Simulation summary

Task: estimate the rVV10 result for VCdI4 in #12.
Answer: heat of formation -0.86 eV per atom

Task: estimate the r2SCAN+SOC result for MoPt4 in #139.
Answer: heat of formation -0.20 eV per atom

Task: estimate the mBEEF result for FrZnI3 in #36 (remark: doubtful: it includes the strain energy of another functional's geometry).
Answer: heat of formation -1.22 eV per atom

Q: What does r2SCAN meta-GGA give for Pt6Pd2Cu in #187?
A: The heat of formation is -0.02 eV per atom.

Task: estimate the PET-OMat-S (machine-learned potential) result for Tl2ReCl2Br4 in #12 (remark: not the ground state).
Answer: heat of formation -0.84 eV per atom

Q: What does r2SCAN meta-GGA give for Fe3Pt2Ni in #12?
A: The heat of formation is -0.20 eV per atom.

Task: estimate the MS-B86bl result for ScCoC2 in P4/nmm (remark: doubtful: it includes the strain energy of another functional's geometry).
Answer: heat of formation -0.33 eV per atom

Task: estimate the HSE06 hybrid DFT result for Ca2Pd6Ga in #12.
Answer: heat of formation -0.78 eV per atom

Q: What does r2SCAN+SOC give for Hf2ZrNbN4 in #119 (remark: doubtful: it includes the strain energy of another functional's geometry)?
A: The heat of formation is -1.71 eV per atom.

Q: What does r2SCAN meta-GGA give for NaSbSeS in #10?
A: The heat of formation is -0.73 eV per atom.

Q: What does DFT-LDA give for Ti3SnO in Cmcm (remark: doubtful: it includes the strain energy of another functional's geometry)?
A: The heat of formation is -1.46 eV per atom.

Q: What does MS-PBEl give for PtBiSe in #198 (remark: doubtful: it includes the strain energy of another functional's geometry)?
A: The heat of formation is -0.30 eV per atom.

Q: What does vdW-DF2 give for ZnHg3S4 in #186 (remark: doubtful: it includes the strain energy of another functional's geometry)?
A: The heat of formation is -0.19 eV per atom.

Task: estimate the DFT-LDA result for Au2AgIn in #119 (remark: doubtful: it includes the strain energy of another functional's geometry).
Answer: heat of formation -0.15 eV per atom

Task: estimate the DFT (PBEsol) result for FeRu2Sn3 in #74.
Answer: heat of formation -0.09 eV per atom

Q: What does rev-vdW-DF2 give for Sr2CaCu3O6 in #12 (remark: doubtful: it includes the strain energy of another functional's geometry)?
A: The heat of formation is -1.94 eV per atom.

Task: estimate the DFT (PBEsol) result for NbW3 in #225.
Answer: heat of formation -0.07 eV per atom

Q: What does r2SCAN meta-GGA give for SrNbNO2 in #108?
A: The heat of formation is -2.59 eV per atom.

Q: What does r2SCAN meta-GGA give for Hf3ZrGaSi in C2?
A: The heat of formation is -0.64 eV per atom.

Q: What does r2SCAN meta-GGA give for Pb6Se3STe2 in #5?
A: The heat of formation is -0.60 eV per atom.

Q: What does r2SCAN meta-GGA give for V4W4Sn in #44?
A: The heat of formation is 0.05 eV per atom.

Task: estimate the WC result for YTaN2O in #26 (remark: doubtful: it includes the strain energy of another functional's geometry).
Answer: heat of formation -2.06 eV per atom

Task: estimate the DFT-LDA result for Co2PdSi2 in #127 (remark: doubtful: it includes the strain energy of another functional's geometry).
Answer: heat of formation -0.65 eV per atom

Q: What does MACE-MPA-0 (machine-learned potential) give for ZrTi3Mn2 in #123?
A: The heat of formation is -0.17 eV per atom.

Q: What does HSE06 hybrid DFT give for Mg2Hf2Pt4SbAs3 in #5 (remark: doubtful: it includes the strain energy of another functional's geometry)?
A: The heat of formation is -1.00 eV per atom.

Task: estimate the r2SCAN+D3(BJ)+SOC result for YSc6N7 in #71.
Answer: heat of formation -2.21 eV per atom

Task: estimate the r2SCAN+rVV10 result for CaGeO3 perovskite in #62.
Answer: heat of formation -2.55 eV per atom
As measured, CaGeO3 (triclinic, P-1) has a formation enthalpy of -1285.3 kJ/mol (298 K).

Task: estimate the PET-MAD-S 1.6 (machine-learned potential) result for Cs2Li2SeS in #2.
Answer: heat of formation -1.23 eV per atom

Q: What does DFT-LDA give for YScRhPt in #99 (remark: doubtful: it includes the strain energy of another functional's geometry)?
A: The heat of formation is -1.07 eV per atom.

Task: estimate the r2SCAN+D4+SOC result for LaAuZn2In in #119 (remark: doubtful: it includes the strain energy of another functional's geometry).
Answer: heat of formation -0.53 eV per atom

Task: estimate the PET-MAD-S 1.6 (machine-learned potential) result for a sheet of SnSe in P21/m (1 layer) (remark: doubtful: it includes the strain energy of another functional's geometry).
Answer: heat of formation -0.36 eV per atom

Task: estimate the DFT (PBEsol) result for IrCo4Al5 in #123.
Answer: heat of formation -0.68 eV per atom